First-principles data

When a pair of neutral Mg and Kr atoms in vacuum (state: lowest found, ratio: interaction energy / unscreened nuclear repulsion energy) is calculated with scalar-relativistic r2SCAN (remark: not checked against measurements), the screening function of the repulsive pair potential at 1.1 Å is 0.0111, the screening function of the repulsive pair potential at 1.2 Å is 0.00862, the screening function of the repulsive pair potential at 1.3 Å is 0.00665, the screening function of the repulsive pair potential at 1.4 Å is 0.00507, the screening function of the repulsive pair potential at 1.5 Å is 0.00384 and the screening function of the repulsive pair potential at 1.6 Å is 0.00290.
We ran scalar-relativistic r2SCAN on a pair of neutral Sc and Pt atoms in vacuum (state: lowest found, ratio: interaction energy / unscreened nuclear repulsion energy) (remark: not checked against measurements) and found that its screening function of the repulsive pair potential at 0.7 Å is 0.0203, its screening function of the repulsive pair potential at 0.8 Å is 0.0134 and its screening function of the repulsive pair potential at 0.9 Å is 0.00894.
When a pair of neutral B and Re atoms in vacuum (state: lowest found, ratio: interaction energy / unscreened nuclear repulsion energy) is calculated with scalar-relativistic r2SCAN (remark: not checked against measurements; lacks spin-orbit coupling, which matters here), the screening function of the repulsive pair potential at 1.3 Å is 0.00122, the screening function of the repulsive pair potential at 1.4 Å is 0.000257, the screening function of the repulsive pair potential at 1.5 Å is -0.000415 and the screening function of the repulsive pair potential at 1.6 Å is -0.000861.
When a pair of neutral Si and Ar atoms in vacuum (state: lowest found, ratio: interaction energy / unscreened nuclear repulsion energy) is calculated with scalar-relativistic r2SCAN (remark: not checked against measurements), the screening function of the repulsive pair potential at 1.6 Å is 0.00291, the screening function of the repulsive pair potential at 1.8 Å is 0.00146, the screening function of the repulsive pair potential at 2 Å is 0.000719, the screening function of the repulsive pair potential at 2.2 Å is 0.000339, the screening function of the repulsive pair potential at 2.4 Å is 0.000140 and the screening function of the repulsive pair potential at 2.6 Å is 3.67e-05.
We ran scalar-relativistic r2SCAN on a pair of neutral Mo and Xe atoms in vacuum (state: lowest found, ratio: interaction energy / unscreened nuclear repulsion energy) (remark: not checked against measurements) and found that its screening function of the repulsive pair potential at 0.35 Å is 0.0928, its screening function of the repulsive pair potential at 0.4 Å is 0.0730, its screening function of the repulsive pair potential at 0.45 Å is 0.0592, its screening function of the repulsive pair potential at 0.5 Å is 0.0490, its screening function of the repulsive pair potential at 0.6 Å is 0.0338 and its screening function of the repulsive pair potential at 0.7 Å is 0.0229.
When a pair of neutral Na and Cs atoms in vacuum (state: lowest found, ratio: interaction energy / unscreened nuclear repulsion energy) is calculated with scalar-relativistic r2SCAN (remark: not checked against measurements), the screening function of the repulsive pair potential at 3.25 Å is -9.4e-05.
When a pair of neutral Li and Pb atoms in vacuum (state: lowest found, ratio: interaction energy / unscreened nuclear repulsion energy) is calculated with scalar-relativistic r2SCAN (remark: not checked against measurements), the screening function of the repulsive pair potential at 0.125 Å is 0.355, the screening function of the repulsive pair potential at 0.15 Å is 0.302, the screening function of the repulsive pair potential at 0.2 Å is 0.224, the screening function of the repulsive pair potential at 0.25 Å is 0.174, the screening function of the repulsive pair potential at 0.3 Å is 0.139 and the screening function of the repulsive pair potential at 0.35 Å is 0.111.
When a pair of neutral Co and Ir atoms in vacuum (state: lowest found, ratio: interaction energy / unscreened nuclear repulsion energy) is calculated with scalar-relativistic r2SCAN (remark: not checked against measurements), the screening function of the repulsive pair potential at 0.35 Å is 0.0868, the screening function of the repulsive pair potential at 0.4 Å is 0.0670, the screening function of the repulsive pair potential at 0.45 Å is 0.0527, the screening function of the repulsive pair potential at 0.5 Å is 0.0421, the screening function of the repulsive pair potential at 0.6 Å is 0.0270 and the screening function of the repulsive pair potential at 0.7 Å is 0.0170.